Simulation summary

compound; case; method; remark; result
amorphous HfO2 with 6.7 F per nm²; "reaction [C4H9S]* + Ru(tmm)(CO)3 → [C4H9S]Ru(tmm)(CO)2* + CO (Ru(tmm)(CO)3 = tricarbonyl(trimethylenemethane)ruthenium) at a full inhibitor layer of butanethiol (bound by BuSH + F* → C4H9S* + HF; 4.2 per nm²), less one molecule per cell,, 1.19 nm² cell"; HSE06-D3(BJ)//r2SCAN+rVV10; "not checked against measurements; one patch of a glass that a learned potential made; the slab has a lower form"; energy of the adsorbed products relative to the separated reactants 0.60 eV
dried a-SiO2 with strained, exposed Si sites and 1.4 free OH/nm²; reaction O-H* + Hf(MeCp)2Me(OMe) → O-Hf(MeCp)2(OMe)* + CH4 (Hf(MeCp)2Me(OMe) = methoxo(methyl)bis(methylcyclopentadienyl)hafnium), supercell area of 1.45 nm²; HSE06-D3(BJ)//r2SCAN+rVV10; "not checked against measurements; one patch of a glass that a learned potential made; the slab has a lower form"; "energy of the adsorbed products relative to the separated reactants -2.74 eV; overall reaction energy, separated reactants to separated products -2.59 eV; net reaction energy with reactants and products at infinite separation and the surface annealed -2.79 eV; by-product desorption energy 0.15 eV"